DFT results

PBEsol on r2SCAN geometries predicts that Re substituted at the Ti position in non-crystalline Ti<sub>42</sub>Si<sub>8</sub>N<sub>50</sub> (averaged over the different sites) (remark: not checked against measurements; a learned potential made the glass; the electronic state varies in some hops; sites were chosen for an easy hop of the host's atom) has a hopping barrier to a neighbouring vacant Ti site of 1.62 eV.
r2SCAN predicts that P substituted at the Ti position in non-crystalline Ti<sub>42</sub>Si<sub>8</sub>N<sub>50</sub> (averaged over the different sites) (remark: not checked against measurements; a learned potential made the glass; sites were chosen for an easy hop of the host's atom) has a hopping barrier to a neighbouring vacant Ti site of 1.45 eV.